With r2SCAN+rVV10, we obtain for a free-standing (101) film of 6 cation layers cut from anatase (I41/amd) TiO2 (2×1 cell, bare, doped with 1 La for Ti and 1 interstitial H per 39 Å² cell, dopants in the outermost cation layer) (remark: this method missed its lab check) a segregation energy from the film's middle (negative if favorable) of -1.555 eV per La.
Calculations on an M-phase (P21/c) ZrO2 (111) film with 6 layers of metal ions and vacuum on both sides (bare, doped with 1 La for Zr and 1 interstitial H per 49 Å² cell, dopants in the second cation layer) with LDA on r2SCAN+rVV10 geometries (remark: the same calculation in r2SCAN+rVV10 missed its lab check) yield a segregation energy from the film's middle (negative if favorable) of -0.748 eV per La.
Calculations on an M-phase (P21/c) HfO2 (001) film with 6 layers of metal ions and vacuum on both sides (2×1 cell, bare, doped with 1 La for Hf and 1 F for O per 53 Å² cell, dopants in the second cation layer) with r2SCAN+rVV10 (remark: this method missed its lab check; includes a lasting rearrangement of the host) yield a segregation energy from the film's middle (negative if favorable) of -0.560 eV per La.
Calculations on an M-phase (P21/c) Hf0.5Zr0.5O2 (-111) film with 6 layers of metal ions and vacuum on both sides (Hf and Zr in alternate planes, bare, doped with 1 La for Hf and 1 F for O per 44 Å² cell, dopants in the outermost cation layer) with LDA on r2SCAN+rVV10 geometries (remark: the same calculation in r2SCAN+rVV10 missed its lab check) yield a segregation energy from the film's middle (negative if favorable) of -2.370 eV per La.